m-ZrO2, magnesium–carbon complex (Mg_{Zr}–C_{O}), charge +1, spin 1/2, on the O site with 3 Zr at a mean 2.09 Å, about C1 symmetry, nucleus: Zr with 7 O at 2.10 to 2.20 Å, 3.36 Å from the atom with the most spin | r2SCAN on HSE06 geometries (remark: this charge is never the stable one; the isotropic part lacks core polarization; in a test radical the isotropic part was over 25% off the all-electron value) | axial ⁹¹Zr hyperfine coupling b (A∥ = a + 2b) -1.29 MHz